Calculated properties

According to GFN1-xTB (tight binding), monoclinic InGa₅N₆ [Cm] ((001) plane strained biaxially by +1%) has a strain energy of 1.357 meV atom⁻¹ and an average in-plane normal stress (+ tensile, − compressive) of 1.571 GPa.